Calculated properties

Crystal  Space group  Case  Functional  Average Fermi velocity [×10⁵ m/s]
WAlB MAB phase  -  relaxed using the r2SCAN functional, c the shortest axis and b the longest  r2SCAN + spin-orbit coupling  5.25
ZrSi2  Cmcm  r2SCAN structure, axes c < a < b  r2SCAN + spin-orbit coupling  6.83
Ru$_{3}$Sn$_{7}$  Im$\bar{3}$m  r2SCAN-optimized geometry  HSE06  5.03
Lu$_{4}$NiGa$_{12}$  Im$\bar{3}$m  r2SCAN-optimized geometry  PBEsol  6.70